DFT-r2SCAN run on Zr3Ga2/InAs(001) Schottky contact finished: interfacial energy σ = -0.34 J m-2